DFT results

DFT-PBEsol run on Mg₂Au₄Sn [C2/m, monoclinic], neutral antisite magnesium on the tin sublattice, 42 atoms/cell finished: near-Fermi-level density of states (DOS, window half-width ≈ 0.4 eV) = 0.304 states/eV per atom
hybrid DFT (HSE06) run on MgNi2In [P63/mmc], (10-10) surface, 11.1 Å film finished: calculated band gap = 0.0 eV
DFT (r2SCAN) run on (100)-oriented Ni₃Sn₂Sb surface [Cmcm, orthorhombic], 5.9 Å thick film (remark: doubtful) finished: near-Fermi-level density of states (DOS, window half-width ≈ 0.2 eV) = 0.452 states/eV per atom
DFT-PBEsol run on (100)-oriented ReGa₃ surface [P4₂/mnm, tetragonal], 6.5 Å thick film finished: average nearest-neighbor distance ⟨d_NN⟩ = 2.489 angstrom, film thickness (nucleus to nucleus) = 5.393 angstrom, separation of the closest pair of atoms = 2.345 angstrom
SevenNet-0 (machine-learned potential) run on Nb₄ZnAlC₂ [P-6m2, hexagonal], tungsten dopant on a niobium site (site 1 of 2), 1 out of 16 finished: energy of substitution = 0.7 eV
hybrid DFT (HSE06) run on TiTa₃Nb₂Ge₃ [R3, rhombohedral] finished: E_form = 0.0 eV atom⁻¹
DD-r²SCANH run on CsRbAuP [P2₁/m, monoclinic], neutral hydrogen interstitial, 32 atoms/cell finished: calculated widest DOS gap near the Fermi level E_F = 1.013 eV, maximum local spin moment = 0.038 μ_B
optB88-vdW run on Cu₂Hg₄Al₂Te₃Se₅ [Pm, monoclinic] (remark: doubtful: it includes the strain energy of another functional's geometry) finished: alloy formation enthalpy from the Pmn21 parent compounds CuHg₂AlTe₄ and CuHg₂AlSe₄ = 18.47 meV per atom